According to PBEsol, neutral V_O (site 3 of 6) in cadmium manganese titanium oxide CdMnTi2O6 in Pc (40 atoms per supercell) (remark: not the ground state) has a total magnetic moment per cell of 20 Bohr magnetons and a maximum spin magnetic moment on a single atom of 3.928 Bohr magnetons.